Calculated properties

| Crystal | Symmetry | Case | Theory | Remark | Result |
|---|---|---|---|---|---|
| Ti$_{2}$IrSi$_{2}$ (100) surface | P4/mbm, #127 | 9.1 Å thick film | HISS | - | theoretical energy gap 0.00 eV |
| Sr2PdNi3As4 | P-4m2 | - | DFT (r2SCAN) | - | DOS within ~0.4 eV of E$_{F}$ 0.573 states/eV per atom |
| B27-titanium monoboride | - | - | MVS | - | DOS within ~0.2 eV of E$_{F}$ 0.441 states/eV per atom |
| Ti$_{3}$Rh$_{6}$Sn$_{2}$Ge | Immm, #71 | - | DFT (r2SCAN) | - | aggregate shear-wave velocity V$_{S}$ 2.769 km/s; Debye temperature from elastic wave velocities 374.7 K |
| Ru4Rh5 | I4/mmm | - | hybrid DFT (HSE06) | - | DOS within ~0.4 eV of E$_{F}$ 0.719 states/eV per atom |
| Ta$_{2}$NbWS$_{8}$ | P3m1, #156 | neutral $\mathrm{v_{S}}$ center (site 8 of 8), 48-atom cell, chemical potentials of the pure elements | BEEF-vdW | doubtful: it includes the strain energy of another functional's geometry | E$_{form}$ 3.47 eV |
| MgPb$_{4}$S$_{2}$Se$_{3}$ (11$\bar{2}$0) surface | R3m, #160 | 4.2 Å thick film | DFT (LDA) | doubtful: the cells may differ in a second way, such as a distortion that only some of them made, so their differences needn't come from the stated change | ionization potential (IP) 5.24 eV |
| CoIn$_{5}$ | I4/mcm, #140 | $\mathrm{Ni_{Co}}$ center, 1 of 4 replaced | DFT (LDA) | - | DOS within ~0.4 eV of E$_{F}$ 0.511 states/eV per atom |
| Rh4Ni | I4/mmm | neutral C interstitial, 25-atom cell, Rh-rich | hybrid DFT (HSE06) | doubtful: it includes the strain energy of another functional's geometry | E$_{form}$ 0.50 eV |
| RbCuC$_{2}$ | P4$_{2}$/mmc, #131 | $\mathrm{Ge_{C}}$ center, 1 of 16 replaced | DFT (r2SCAN) | - | lattice parameter a 4.924 angstrom; c-axis lattice parameter 8.259 angstrom; average distance from the dopant site to its nearest neighbor 1.723 angstrom; change in cell volume per atom 0.253 % |
| SnTi2Se6 | P-31m | - | r²SCAN+D3(BJ) | - | E$_{f}$ -0.95 eV atom⁻¹ |
| In$_{2}$B$_{25}$P$_{27}$ | R3m, #160 | two solute atoms far from each other | AM05 | doubtful: it includes the strain energy of another functional's geometry | pair association energy (negative favors association) -0.892 eV |
| CaPdIn | P31m, #157 | - | r²SCAN+SOC | - | DOS within ~0.4 eV of E$_{F}$ 0.468 states/eV per atom |
| Sc$_{4}$SnS$_{3}$ | Cmmm, #65 | - | HISS | - | theoretical energy gap 0.00 eV |
| NiCuTe | F-43m | - | MACE-MPA-0 (machine-learned potential) | - | E$_{f}$ -0.08 eV atom⁻¹ |
| Cs$_{2}$ThCl$_{6}$ (111) surface | Fm$\bar{3}$m, #225 | 18.5 Å thick film | hybrid DFT (HSE06) | - | surface formation energy 0.03 J m-2 |
| ordered PbS$_{0.25}$Se$_{0.25}$Te$_{0.5}$ | Cm, #8 | - | sX-LDA | - | theoretical minimum direct band gap 0.646 eV |
| ScZr$_{2}$Bi (010) surface | Cmcm, #63 | 10.4 Å thick film | hybrid DFT (HSE06) | doubtful: it includes the strain energy of another functional's geometry | surface formation energy 0.77 J m-2 |
| Sr$_{2}$HfTe$_{4}$ | Pbam, #55 | - | DFT (LDA) | - | directional harmonic mean hole mass ⟨1/m$_{h}$*⟩⁻¹ 0.331 m_e |
| KReBr$_{6}$ | R$\bar{3}$, #148 | $\mathrm{Ru_{Re}}$ center, 1 of 4 replaced | r²SCAN+rVV10 | - | near-E$_{F}$ spin polarization 41.01 % |
| TiCu$_{2}$ (10$\bar{1}$0) surface | P6$_{3}$/mmc, #194 | 4.2 Å thick film | hybrid DFT (HSE06) | doubtful: it includes the strain energy of another functional's geometry | surface formation energy 1.71 J m-2 |
| ScFeGe | I4/mmm, #139 | - | DFT (PBEsol) | - | E$_{f}$ -0.64 eV atom⁻¹ |
| Co$_{3}$NiSe$_{8}$ | C2/m, #12 | - | r²SCAN+rVV10 | - | DOS within ~0.4 eV of E$_{F}$ 0.514 states/eV per atom |
| Mg2Au9 | P-1 | neutral Mg vacancy, 33-atom cell | DFT (r2SCAN) | - | average outward relaxation of the first-neighbor shell around the defect -0.031 angstrom; largest displacement of a host atom 0.060 angstrom |